Computed values

CaIrAuGa2 (P4/nmm) by DFT-r2SCAN (remark: metallic, and in good metals electrons carry most of the heat) → Pugh ratio (K/G) 6.25, P-wave velocity VP 3.63 km/s, speed of sound (transverse waves) 1.32 km/s, mean sound speed 1.50 km/s, Debye temperature θD 166 K, minimum lattice contribution to the thermal conductivity 0.48 W/m·K
Te3SeO8 (#2) by r2SCAN+rVV10 → Pugh ratio (K/G) 2.06, P-wave velocity VP 3.58 km/s, speed of sound (transverse waves) 1.94 km/s, mean sound speed 2.17 km/s, Debye temperature θD 264 K, minimum lattice contribution to the thermal conductivity 0.70 W/m·K
Bi8Se9 (#166) by r2SCAN+rVV10 (remark: metallic, and in good metals electrons carry most of the heat) → Pugh ratio (K/G) 1.75, P-wave velocity VP 2.80 km/s, speed of sound (transverse waves) 1.60 km/s, mean sound speed 1.77 km/s, Debye temperature θD 170 K, minimum lattice contribution to the thermal conductivity 0.35 W/m·K
Cr2Ni9Al (#123) by DFT-r2SCAN (remark: metallic, and in good metals electrons carry most of the heat) → Pugh ratio (K/G) 1.90, P-wave velocity VP 6.29 km/s, speed of sound (transverse waves) 3.50 km/s, mean sound speed 3.89 km/s, Debye temperature θD 522 K, minimum lattice contribution to the thermal conductivity 1.5 W/m·K
La6Cu2Sn7 (#12) by DFT-r2SCAN (remark: metallic, and in good metals electrons carry most of the heat) → Pugh ratio (K/G) 1.92, P-wave velocity VP 3.88 km/s, speed of sound (transverse waves) 2.15 km/s, mean sound speed 2.39 km/s, Debye temperature θD 234 K, minimum lattice contribution to the thermal conductivity 0.49 W/m·K
HfCoAl (#189) by DFT-r2SCAN (remark: metallic, and in good metals electrons carry most of the heat) → Pugh ratio (K/G) 1.91, P-wave velocity VP 5.15 km/s, speed of sound (transverse waves) 2.86 km/s, mean sound speed 3.19 km/s, Debye temperature θD 382 K, minimum lattice contribution to the thermal conductivity 0.98 W/m·K
Rb2K2ZnSb2 (#166) by r2SCAN+rVV10 → Pugh ratio (K/G) 2.17, P-wave velocity VP 2.69 km/s, speed of sound (transverse waves) 1.44 km/s, mean sound speed 1.61 km/s, Debye temperature θD 136 K, minimum lattice contribution to the thermal conductivity 0.25 W/m·K
Ti2VCo (#123) by DFT-r2SCAN (remark: metallic, and in good metals electrons carry most of the heat) → Pugh ratio (K/G) 1.91, P-wave velocity VP 6.09 km/s, speed of sound (transverse waves) 3.38 km/s, mean sound speed 3.77 km/s, Debye temperature θD 460 K, minimum lattice contribution to the thermal conductivity 1.2 W/m·K